Calculated properties

a-SiAlCaO<sub>x</sub> (Si:Al:Ca = 56:38:6)
functional: r2SCAN+rVV10
remark: a learned potential made the glass
electronic contribution to the dielectric constant: 2.29
static dielectric constant: 5.37